DFT (LDA) gives Ir4Mg3Si (Fmmm, orthorhombic) a density of electronic states g(E) within roughly 0.4 eV on either side of the Fermi level of 0.417 states/eV per atom. DFT-PBEsol gives the (11-20) surface plane of Si4CGe3 (P3m1, trigonal) (3.7 Å film) a surface energy of 0.62 J/m^2. DFT-HSE06 gives a neutral v_O center (site 7 of 7) in Gd2CuS2Te2O14 (P-1, triclinic) (42-atom cell) a calculated E_LUMO − E_HOMO of 3.846 eV, a net spin magnetisation per cell of 30 Bohr magnetons and a largest on-site spin moment of 6.942 Bohr magnetons. DFT (LDA) predicts that CoFePd3Ni3 (P4mm, tetragonal) has a total magnetic moment per atom of 0.97 μB per atom. SevenNet-l3i5 (machine-learned potential) predicts that the (110) surface plane of Ta3Nb4 (I4/mmm, tetragonal) (4.6 Å film) has a surface energy of 1.80 J/m^2. vdW-DF-cx gives the (11-20) surface plane of Ta2NbWC3 (R3m, rhombohedral) (4.6 Å film) a density of electronic states g(E) within roughly 0.2 eV on either side of the Fermi level of 0.463 states/eV per atom. DFT-PBEsol predicts that the (101) surface plane of MnAu4Ag (P4/mmm, tetragonal) (9.4 Å film) (remark: not the ground state) has an electron work function of 4.86 eV. DFT-r2SCAN gives Pt3Se4 (I41/amd) a density of electronic states g(E) within roughly 0.4 eV on either side of the Fermi level of 0.312 states/eV per atom. r²SCAN+SOC gives the (100) surface of Ba6Au2Al (Fmmm) (8.5 Å film) a density of electronic states g(E) within roughly 0.2 eV on either side of the Fermi level of 0.962 states/eV per atom. DFT-HSE06 predicts that Sb substituting for Sn in TlSn2Br5 (Fmmm) (1 in 8) has a calculated largest E_g near the Fermi energy of 2.084 eV and a calculated E_LUMO − E_HOMO of 0.000 eV. DFT-HSE06 gives the (10-10) surface of CoO (P63mc) (4.7 Å film) (remark: not the ground state) a largest on-site spin moment of 2.612 Bohr magnetons. MACE-MPA-0 (machine-learned potential) predicts that CoNi3GeSi3 (R3, rhombohedral) has a cell volume per atom of 11.5 Å3/atom.